{"formula": "Si", "case": "substitutional yttrium dopant (YSi), charge 0, spin 1/2, about C1 symmetry, nucleus: Si with 3 Si at 2.32 to 2.35 Å and 1 Y at 2.80 Å, part of the defect and with the most spin", "xc": "PBEsol on HSE06 geometries", "remark": "sensitive to the k-mesh; rough, as it's sensitive to the k-mesh; the isotropic part lacks core polarization", "²⁹Si isotropic hyperfine coupling constant [MHz]": -135, "axial spin-dipolar term b of the ²⁹Si A-tensor (A∥ = a_iso + 2b) [MHz]": -17.9}